DFT results

r²SCAN predicts that indium on the aluminum site in α-Al2O3 (space group R-3c) (N↑ − N↓ equivalent to 0 μB at q = 0 and 1 μB at q = -1) (remark: one charge is never the lowest (negative U); such values missed their lab check) has a lattice relaxation energy in charge state 0, starting from the relaxed structure of charge state -1 of 1.56 eV, a Huang-Rhys parameter for charge state 0, from the relaxed geometry of charge state -1 of 34, an energy of the effective phonon mode at charge 0, 1D configuration coordinate for the 0/-1 transition of 39 meV, an energy of the effective phonon mode at charge -1, 1D configuration coordinate for the 0/-1 transition of 36 meV and a FWHM at 0 K of the luminescence from hole capture by a centre of charge -1 of 0.69 eV.
HSE06 gives N on O's site next to a vacancy of O in β-Ga2O3 (space group C2/m) (on the O site with 3 Ga neighbours at a mean 1.91 Å and the O site with 4 Ga neighbours at a mean 2.01 Å, net spin 0 μB at charge +1 and 1 μB at charge 0, in a metastable form at charge +1) (remark: one charge is never the lowest (negative U); from an extrapolated curve; such values missed their lab check) a lattice relaxation energy in charge state 0, starting from the relaxed structure of charge state +1 of 2.54 eV.
r²SCAN predicts that S on O's site next to interstitial H in α-quartz SiO2 (space group P3221) (net spin 1 μB at charge 0 and 0 μB at charge -1, in a metastable form at charge 0) (remark: one charge is never the lowest (negative U); such values missed their lab check) has a lattice relaxation energy in charge state 0, starting from the relaxed structure of charge state -1 of 1.34 eV, a Huang-Rhys parameter for charge state 0, from the relaxed geometry of charge state -1 of 47, an energy of the effective phonon mode at charge 0, 1D configuration coordinate for the 0/-1 transition of 23 meV, a lattice relaxation energy in charge state -1, starting from the relaxed structure of charge state 0 of 1.29 eV, a Huang-Rhys parameter for charge state -1, from the relaxed geometry of charge state 0 of 47 and an energy of the effective phonon mode at charge -1, 1D configuration coordinate for the 0/-1 transition of 21 meV.
r²SCAN gives palladium on the zirconium site in baddeleyite (ZrO2) (N↑ − N↓ equivalent to 1 μB at q = -3 and 0 μB at q = -4) (remark: it has rearranged away from the named sites; a lower electronic state was found; such values missed their lab check) a lattice relaxation energy in charge state -3, starting from the relaxed structure of charge state -4 of 1.74 eV and a lattice relaxation energy in charge state -4, starting from the relaxed structure of charge state -3 of 1.39 eV.
HSE06 predicts that germanium on the hafnium site in HfZrO4 (space group Pc) (N↑ − N↓ equivalent to 1 μB at q = -1 and 0 μB at q = -2) (remark: one charge is never the lowest (negative U); such values missed their lab check) has a lattice relaxation energy in charge state -1, starting from the relaxed structure of charge state -2 of 1.28 eV, a Huang-Rhys parameter for charge state -1, from the relaxed geometry of charge state -2 of 26, an energy of the effective phonon mode at charge -1, 1D configuration coordinate for the -1/-2 transition of 45 meV, a lattice relaxation energy in charge state -2, starting from the relaxed structure of charge state -1 of 1.26 eV, a Huang-Rhys parameter for charge state -2, from the relaxed geometry of charge state -1 of 27 and an energy of the effective phonon mode at charge -2, 1D configuration coordinate for the -1/-2 transition of 41 meV.
HISS gives niobium on the hafnium site paired with silicon on the hafnium site in monoclinic HfO2 (space group P2_1/c) (N↑ − N↓ equivalent to 1 μB at q = -2 and 2 μB at q = -3) (remark: may be a broken-symmetry spin state; the pair isn't bound at some charges; such values missed their lab check) a lattice relaxation energy in charge state -2, starting from the relaxed structure of charge state -3 of 1.30 eV, a Huang-Rhys parameter for charge state -2, from the relaxed geometry of charge state -3 of 23, an energy of the effective phonon mode at charge -2, 1D configuration coordinate for the -2/-3 transition of 52 meV, a lattice relaxation energy in charge state -3, starting from the relaxed structure of charge state -2 of 1.14 eV, a Huang-Rhys parameter for charge state -3, from the relaxed geometry of charge state -2 of 22 and an energy of the effective phonon mode at charge -3, 1D configuration coordinate for the -2/-3 transition of 47 meV.
HISS predicts that cadmium on the gallium site paired with zinc on the gallium site in GaN (N↑ − N↓ equivalent to 2 μB at q = 0 and 1 μB at q = -1) (remark: such values missed their lab check) has a lattice relaxation energy in charge state 0, starting from the relaxed structure of charge state -1 of 0.48 eV, a Huang-Rhys parameter for charge state 0, from the relaxed geometry of charge state -1 of 13, an energy of the effective phonon mode at charge 0, 1D configuration coordinate for the 0/-1 transition of 30 meV, a lattice relaxation energy in charge state -1, starting from the relaxed structure of charge state 0 of 0.63 eV, a Huang-Rhys parameter for charge state -1, from the relaxed geometry of charge state 0 of 15 and an energy of the effective phonon mode at charge -1, 1D configuration coordinate for the 0/-1 transition of 36 meV.
r²SCAN gives beryllium on the gallium site paired with an arsenic monovacancy in GaAs (N↑ − N↓ equivalent to 1 μB at q = -1 and 0 μB at q = -2) (remark: one charge is never the lowest (negative U); the pair isn't bound at some charges; such values missed their lab check) a lattice relaxation energy in charge state -1, starting from the relaxed structure of charge state -2 of 0.34 eV and a lattice relaxation energy in charge state -2, starting from the relaxed structure of charge state -1 of 0.46 eV.
r²SCAN predicts that phosphorus on the aluminum site in AlN (total magnetic moment 1 μB for q = +1 and 0 μB for q = 0, metastable configuration at q = 0) (remark: one charge is never the lowest (negative U); such values missed their lab check) has a lattice relaxation energy in charge state +1, starting from the relaxed structure of charge state 0 of 2.01 eV and a lattice relaxation energy in charge state 0, starting from the relaxed structure of charge state +1 of 2.12 eV.
r²SCAN predicts that Si on Y's site in cubic Y2O3 (space group Ia-3) (on the Y site with 6 O neighbours at a mean 2.28 Å, net spin 0 μB at charge -1 and 1 μB at charge -2, in a metastable form at charge -2) (remark: it has rearranged away from the named sites; one charge would lose its carrier to a band; from an extrapolated curve; such values missed their lab check) has a lattice relaxation energy in charge state -2, starting from the relaxed structure of charge state -1 of 1.01 eV and a Huang-Rhys parameter for charge state -2, from the relaxed geometry of charge state -1 of 28.
r²SCAN gives copper on the zinc site in ZnTe (N↑ − N↓ equivalent to 1 μB at q = 0 and 0 μB at q = -1) (remark: depends on the cell's size; such values missed their lab check) a lattice relaxation energy in charge state 0, starting from the relaxed structure of charge state -1 of 0.06 eV, a Huang-Rhys parameter for charge state 0, from the relaxed geometry of charge state -1 of 3.7, an energy of the effective phonon mode at charge 0, 1D configuration coordinate for the 0/-1 transition of 11 meV, a lattice relaxation energy in charge state -1, starting from the relaxed structure of charge state 0 of 0.07 eV, a Huang-Rhys parameter for charge state -1, from the relaxed geometry of charge state 0 of 3.9 and an energy of the effective phonon mode at charge -1, 1D configuration coordinate for the 0/-1 transition of 12 meV.
DD-r2SCAN gives aluminum on the gallium site paired with lithium on the zinc site in InGaZnO4 (space group P2/m) (ordered-cation model, N↑ − N↓ equivalent to 2 μB at q = +1 and 1 μB at q = 0) (remark: the pair isn't bound at some charges; from an extrapolated curve; such values missed their lab check) a lattice relaxation energy in charge state +1, starting from the relaxed structure of charge state 0 of 1.05 eV and a Huang-Rhys parameter for charge state +1, from the relaxed geometry of charge state 0 of 31.